Calculated properties

We ran r²SCAN+rVV10 on a zero-bias MIM junction of FE ZrO<sub>2</sub>(001) (Pca2_1) with Ag(111) on both sides (thickness 8 cation planes, fcc-Ag strained in plane to the ferroelectric, atomically sharp interfaces, monodomain, polarization with respect to the cubic fluorite phase) (remark: not checked against measurements) and found that its min. principal electrode strain for lattice matching to the film (tensile > 0) is 5.1 % and its maximum principal strain of the electrode matched to the film (tensile positive) is 5.3 %.

We ran r²SCAN+rVV10 on WZ GaN(0001) between (0001)-oriented hafnium plates with no voltage across them (8 cation planes thick, hcp Hf strained to fit the film, single domain) (remark: not checked against measurements) and found that its min. principal electrode strain for lattice matching to the film (tensile > 0) is -0.1 % and its maximum principal strain of the electrode matched to the film (tensile positive) is -0.1 %.

When a wurtzite AlN(0001) thin-film capacitor with its top and bottom Pt(111) electrodes shorted together (thickness = 8 cation planes, misfit strain applied to the fcc Pt electrodes, abrupt interfaces and a single domain assumed) is calculated with r²SCAN+rVV10 (remark: not checked against measurements), the min. principal electrode strain for lattice matching to the film (tensile > 0) is -3.5 % and the maximum principal strain of the electrode matched to the film (tensile positive) is -3.5 %.

When a short-circuited RuAl(110)/wurtzite AlN(0001)/RuAl(110) capacitor (t<sub>FE</sub> = 8 cation layers, RuAl (CsCl type) strained to match the FE, single domain, abrupt metal/FE interfaces) is calculated with r²SCAN+rVV10 (remark: not checked against measurements), the min. principal electrode strain for lattice matching to the film (tensile > 0) is 4.0 % and the maximum principal strain of the electrode matched to the film (tensile positive) is 6.2 %.